Computed values

## Au$_{4}$Pd$_{4}$Sc in I4/mmm, #139
r²SCAN results
Pd quadrupolar coupling magnitude: 80.5 MHz
highest-frequency Pd NQR line: 23.9 MHz